Simulation summary

Crystal	Symmetry	Case	Functional	Remark	Result
SiCl3CH3* ⟶ CH3* + SiCl3* dissociation on the mixed Ru/Si-terminated (110) facet of RuSi (CsCl type)	-	-	harmonic transition-state theory on RPBE//rev-vdW-DF2	DFT didn't follow the whole path; an earlier saddle may be higher; further bonds break past the saddle	log10 kb (s⁻¹ per site, unit coverages) at 300 °C -1.1; log10 of the reaction probability per gas-surface collision at 300 °C -20.5
Au diffusion along the Σ9 (221)[1-10] symmetric tilt grain boundary in fcc Cu	-	-	PBEsol	the same calculation in r2SCAN missed its lab check	segregation energy referenced to the solute's lowest-energy site in bulk Cu (negative values favor segregation) -0.22 eV
gas-phase ion-pair formation e⁻ + GeMe3(NCO) → GeMe3⁺ + NCO⁻ + e⁻	-	-	r2SCAN-D4//ωB97X-D3(BJ)	not checked against measurements	thermodynamic energy threshold E_thr at 0 K 7.38 eV
In-Ga-Zn oxide (amorphous, 5:1:6 metal atomic ratio)	-	O atom (neighbours Ga at 1.88 Å (which has 4 O), Zn at 1.95 Å (3 O), Zn at 2.10 Å (5 O), In at 2.14 Å (5 O); 2.62 Å from the defect) at an O vacancy (charge +1; the missing O was bonded to 1 In, 1 Ga and 2 Zn; nearest metals Zn at 1.8 Å, Zn at 1.8 Å, In at 2.6 Å, Ga at 2.9 Å and Zn at 3.5 Å)	HSE06 on r2SCAN geometries	a learned potential made the glass; it may ionize in a larger cell; this form is never the stable one in HSE06	s-orbital spin population in the atom's PAW sphere 0.007 electrons; p-projected spin density integrated over the atomic PAW sphere 0.036 electrons
reaction Ru(CH2CHCHCH2)(PhEt)* → Ru(CH2CHCHCH)(PhEt)* + H* on Ru(0001)	-	PhEt: ethylbenzene	rev-vdW-DF2	-	length of the breaking C-H bond in the transition state 1.54 Å; abs(ν_imag) at the TS, rigid slab 808 cm⁻¹; net Bader charge of the adsorbate at the transition state -0.68 e; ZPE(TS) − ZPE(reactant state) -0.24 eV
nitrogen-on-oxygen substitutional defect in InGaZnO4 (amorphous, 270 K/ps cooling)	-	site-averaged	HSE06	a learned potential made the glass; not checked against measurements, and a related check on crystals missed; a single hole may be bound too weakly	effective correlation energy U_eff -0.14 eV
gaseous TiEtCl	-	name: chloro(ethyl)titanium	PBE0-D3(BJ)//ωB97X-D3(BJ)	the singlet is spin-contaminated, so the true gap is probably about twice this	electronic energy difference (singlet minus triplet) 0.37 eV
B27 TiSi	-	J ⟂ [010] within the (100) surface plane, single crystal, Fuchs-Sondheimer-type diffuse surfaces with p = 0	r2SCAN + a Boltzmann size-effect model	not checked against measurements; its bulk resistivity comes from a calculation that missed its lab check	square-wire resistivity at 295 K and 5 nm linewidth 78.1 micro-ohm cm; square-wire resistivity at 295 K and 10 nm linewidth 49.2 micro-ohm cm; square-wire resistivity at 295 K and 20 nm linewidth 34.3 micro-ohm cm
gas-phase proton-transfer reaction RuF5 + N2H4 → Ru(NH2NH)F4 + HF	-	-	PW6B95-D3(BJ)//ωB97X-D3(BJ)	the same calculation in ωB97M-V missed its lab check on activation energies	enthalpy barrier at 298 K with respect to the free reactants on the doublet potential energy surface -107.6 kJ/mol
Y_W in free-standing monolayer 2H-WS2	-	-	HSE06	may be a broken-symmetry spin state; such sites, shapes and spins missed their lab check	net magnetic moment from spin at q = -1 0.0 μB
gas-phase dissociative electron attachment e⁻ + MeSO3H → SO2(OH) + CH3⁻	-	parent molecule: methanesulfonic acid	ωB97M-V//ωB97X-D3(BJ)	not checked against measurements	thermodynamic energy threshold E_thr at 0 K 3.26 eV
rhombohedral Sb2Te3	R-3m, rhombohedral	Ru at an interstitial site (Ru_i)	r2SCAN+rVV10	-	shortest Ru–Te separation, defect charge +1 2.76 Å; shortest Ru–Sb separation, defect charge -2 2.56 Å